Computed values

gaseous Nb(vinyl)Cl4⁻, doublet, anion of: tetrachloro(vinyl)niobium by ωB97X-D3(BJ) → Nb-C distance (center to ligand) 2.119 Å, shortest Nb-Cl distance (center to ligand) 2.332 Å, longest Nb-Cl distance (center to ligand) 2.415 Å, smallest C-Nb-Cl angle 87 degrees, largest C-Nb-Cl angle 115 degrees, smallest Cl-Nb-Cl angle 90 degrees